DFT results

| compound | symmetry | system | method | remark | mean phonon-defect scattering rate from the force-constant change alone (0.5 THz) [ns⁻¹] | mean phonon-defect scattering rate from the force-constant change alone (1 THz) [ns⁻¹] | mean phonon-defect scattering rate from the force-constant change alone (1.5 THz) [ns⁻¹] | mean phonon-defect scattering rate from the force-constant change alone (2 THz) [ns⁻¹] |
|---|---|---|---|---|---|---|---|---|
| zinc indium gallium oxide ZnInGaO₄ | R3m | antimony at the indium position (Sb(In)), modeled as ordered, q = +2 defects at 1E20/cm³, no phonon scattering by electrons or holes | HSE06 (partly with r2SCAN force constants) + T-matrix and Boltzmann transport | the same calculation in r2SCAN missed its lab check on dopants that give free carriers; the defect's scattering is probably a little low; the real, disordered material conducts heat much less well | 0.015 | 0.22 | 1.0 | 3.3 |